{"compound": "Li7BiSe2", "space_group": "C2/m", "method": "HSE", "calculated band gap Eg [eV]": 1.5}
{"compound": "ZnGe2I6", "space_group": "Cm", "method": "r²SCAN", "calculated band gap Eg [eV]": 2.3}
{"compound": "β-TaON", "method": "r²SCAN", "crystal density [g/cm^3]": 10.95, "formation energy ΔEcp relative to the most competing phases [meV atom⁻¹]": -53, "cohesive energy per atom [eV per atom]": 7.37}
{"compound": "ScHf2Ti3N6", "space_group": "C2/m", "method": "r²SCAN", "crystal density [g/cm^3]": 8.29, "cohesive energy per atom [eV per atom]": 6.93, "density of states at the Fermi level [per eV per atom]": 0.358}
{"compound": "TaMn2Co3Sb3", "space_group": "Imm2", "method": "r²SCAN", "formation energy [eV per atom]": -0.2}
{"compound": "TaCo4Ga3", "space_group": "Pmmn", "system": "(212) surface plane", "method": "r²SCAN", "WF [eV]": 4.6}
{"compound": "MnNb35N18", "space_group": "Cm", "system": "isolated Mn impurity", "method": "r²SCAN", "enthalpy of solution of the dopant [eV]": 0.88, "dopant solution energy at the solubility limit [eV]": 0.88, "ΔV per solute atom [Å³]": -2.3, "solute-vacancy binding energy [eV]": 0.45}
{"compound": "Mo2OsAs7", "space_group": "I4/mmm", "system": "(211) surface plane", "method": "r²SCAN", "remark": "on (211), next to Mo", "dissociation barrier of adsorbed H2 (r2SCAN) [eV]": 0.22, "energy of the H2 dissociation transition state with the r2SCAN functional [eV]": -0.26, "r2SCAN dissociative adsorption energy of H2 (adjacent fragments) [eV]": -0.30}
{"compound": "ZnBe4Se5", "space_group": "Cmc2_1", "system": "(100) surface plane", "method": "r2SCAN+rVV10", "surface energy [J m-2]": 0.6}
{"compound": "MgCoGa2", "space_group": "Pnma", "system": "(210) surface plane, spin-unpolarized", "method": "r²SCAN", "surface energy [J m-2]": 1.3}
{"compound": "NiAs-type BaO", "space_group": "P63/mmc", "method": "r2SCAN0", "calculated band gap Eg [eV]": 4.8, "experiment": "BaO (Fm-3m): band gap = 3.9 eV"}
{"compound": "NiAsP", "space_group": "Cc", "method": "r²SCAN", "bulk modulus K [GPa]": 102}